First-principles data

| Compound | Space group | Case | Method | Remark | Result |
|---|---|---|---|---|---|
| isolated slab with 5 metal-atom layers built from bulk ferroelectric Pca21 HfO₂ in the (011) orientation | - | polar axis c, bare | one-shot HSE06 on r2SCAN+rVV10 orbitals and geometries | not checked against measurements; the k-mesh can miss a band edge | ionisation energy (polarization's positive face) 5.42 eV; ionisation energy (polarization's negative face) 6.97 eV; electron affinity (polarization's positive face) 1.46 eV; electron affinity (polarization's negative face) 3.01 eV; theoretical band gap (counting any surface states) 3.95 eV |
| CH₃C* → CH₃* + C* on Si-terminated tetragonal WSi₂(112) | - | - | rev-vdW-DF2 | - | C-C distance in the transition state (breaking bond) 2.09 Å; magnitude of the transition state's imaginary frequency (rigid slab) 456 cm-1; net Bader charge on the adsorbate in the transition state -1.94 e; zero-point correction to the forward barrier -0.10 eV |
| a shorted capacitor of polar (Pca21) Hf0.5Zr0.5O2 (001) between O-ended RuO2(100) electrodes | - | 4 cation planes thick, ordered alloy, rutile RuO2 strained to fit the film, abrupt single-domain model, polarization counted from cubic fluorite, polarity named as it started, at the interface that the polarization points toward | r2SCAN+rVV10 | not checked against measurements; the film distorted out of its phase; the film reconstructed here | areal density of contacts from the film's O to the electrode's Ru 7.6 per nm²; shortest length of contacts from the film's O to the electrode's Ru 1.83 Å; mean length of contacts from the film's O to the electrode's Ru 1.98 Å; areal density of contacts from the film's Hf to the electrode's O 5.0 per nm²; shortest length of contacts from the film's Hf to the electrode's O 2.06 Å; mean length of contacts from the film's Hf to the electrode's O 2.14 Å |
| Cu on the Ni site at the (110) twin boundary in MnP-type NiSi | - | 2.94 solute atoms per nm² | PBEsol + Landauer transport | the same calculation in r2SCAN missed its lab check on pure metals' clean boundaries; may not be converged | specific resistance added to the clean boundary's -0.12 fΩ m²; specific resistance 1.02 fΩ m²; mean electron reflection probability 38.7 %; Landauer conductance per area 0.3778 ×10¹⁵ S/m² |
| Si-doped GaAs (F-43m, 8.1×10²⁰ cm⁻³, 3.7% of As sites substituted) | - | periodic array of neutral dopants, at the undoped r2SCAN lattice, no spin-orbit coupling | r2SCAN meta-GGA | not checked against measurements | energy of the conduction valley at L relative to the band edge (undoped host) 0.410 eV; change on doping in the energy of the conduction valley at L relative to the band edge -0.027 eV |
| GaN:Sn (P63mc, [Sn] = 2.7×10²¹ cm⁻³, 6.25% of Ga sites) | - | periodic array of neutral dopants, at the undoped r2SCAN lattice, no spin-orbit coupling | LAK on r2SCAN geometries | not checked against measurements | number of free electrons per dopant 1 |
| the reaction Al(CH2CHCH2)I* → AlI* + CH2CHCH2* on Al/Co-terminated CoAl(110) | - | - | harmonic transition-state theory on RPBE//rev-vdW-DF2 | an earlier saddle may be higher | log10 of the forward rate constant in s⁻¹ (200 °C) 11.9; log10 of the forward rate constant in s⁻¹ (300 °C) 12.1; log10 of the forward rate constant in s⁻¹ (400 °C) 12.3; log10 of the backward rate constant in s⁻¹ (300 °C, per site at unit coverages) 8.3 |
| H/Si(111) at a coverage of one H on every top-layer Si atom | - | etch step (*Si)GeH2F + HF(g) + H2O(g) → *SiH + GeH2F2(g) + H2O(g) (HF breaking the last Ge-Si back bond, with H2O as the proton's relay), 1.15 nm² cell | r2SCAN+rVV10 | - | Ge-F distance at the transition state (a bond that the reaction forms) 1.91 Å; O-H distance at the transition state (a bond that the reaction forms) 1.00 Å; Si-H distance at the transition state (a bond that the reaction forms) 1.82 Å; F-H distance at the transition state (a bond that the reaction breaks) 1.62 Å; O-H distance at the transition state (a bond that the reaction breaks) 1.35 Å; Ge-Si distance at the transition state (a bond that the reaction breaks) 2.66 Å |
| polar orthorhombic (Pca21) HfO2 with Al on 12.5% of the cation sites and compensating vacancies on 3.12% of the O sites | - | (001) film at -2% biaxial strain, one quasi-random Hf28Al4O62 cell, single domain, axis 1 the long one and 3 along the polarization as counted from fluorite | DFT-LDA | not checked against measurements; a more distorted form of the stress-free polar phase is lower | elastic constant C44 84 GPa; elastic constant C55 49 GPa; elastic constant C66 122 GPa |
| Σ3 asymmetric [11̄0] tilt GB with boundary planes (441) and (225) in CsCl-type NiAl | - | - | r2SCAN meta-GGA | not checked against measurements; a lower structure may exist; the cut leaves faces that lie above the crystal's plain ones | work of separation 3.70 J/m² |
| MgO | - | interstitial F diffusion, path: the lowest for long-range travel, charge -1 | DFT (PBEsol) | not checked against measurements | migration barrier 0.79 eV; migration volume (positive if pressure raises the barrier) 2.2 Å³; slope of the migration barrier with tensile biaxial strain in the (001) plane (minimum over orientations) -275 meV/%; slope of the migration barrier with tensile biaxial strain in the (001) plane (maximum over orientations) 93 meV/%; slope of the migration barrier with tensile strain under uniaxial stress along [110] (minimum over orientations) -177 meV/%; slope of the migration barrier with tensile strain under uniaxial stress along [110] (maximum over orientations) 44 meV/% |
| In-doped Si (Fd-3m, 7.7×10²⁰ cm⁻³, 1.56 at.% substitutional In) | - | periodic array of neutral dopants, at the undoped r2SCAN lattice, no spin-orbit coupling | LAK on r2SCAN geometries | the same calculation in HSE06 missed its lab check | theoretical change in the band gap (undoped host with as many holes in jellium) 0.016 eV; optical effective mass (undoped host with as many holes in jellium) 0.382 m_e; unscreened plasma energy (undoped host with as many holes in jellium) 1.67 eV |
| bare (110) face of tungsten | - | reaction Hf(OtBu)4 → Hf(OtBu)3* + OtBu* (Hf(OtBu)4 = tetrakis(tert-butoxo)hafnium) at a full inhibitor layer of acetic acid (bound by AcOH → C2H3O2* + ½ H2; 7.4 per nm²), 1.48 nm² cell, gas at 10 Pa | transition-state theory on r2SCAN+rVV10 | not checked against measurements; a surface atom is drawn up, over an unknown barrier; from a constrained structure, not a true saddle; the final products' energy is unknown; the inhibitors move aside, over an unknown barrier; with estimated vibrations | log10 of the net rate per site in s⁻¹, ignoring competing reactions (150 °C) -98.4; log10 of the net rate per site in s⁻¹, ignoring competing reactions (250 °C) -81.0; log10 of the net rate per site in s⁻¹, ignoring competing reactions (350 °C) -69.1 |
| gaseous P(NMe2) | - | - | ωB97M(2)//PBE0-D3(BJ) | - | energy of the triplet relative to the singlet 17.9 kJ/mol |
| AlAs₄In₃ | P4̄3m, cubic | Sn_As, an ordered alloy | HSE06 hybrid DFT | - | distance from the Sn atom to its nearest neighbour, Al (charge +1) 2.62 Å; displacement of the Sn atom from the lattice site (charge +1) 0.12 Å; distance from the Sn atom to its nearest neighbour, Al (charge -1) 2.59 Å; displacement of the Sn atom from the lattice site (charge -1) 0.04 Å |
| electron-impact fragmentation of TaF₃(OH) gas into the positive ion TaF₃⁺ and the negative ion OH⁻ | - | - | PBE0-D3(BJ)//ωB97X-D3(BJ) | not checked against measurements | thermochemical threshold energy at 0 K 11.27 eV |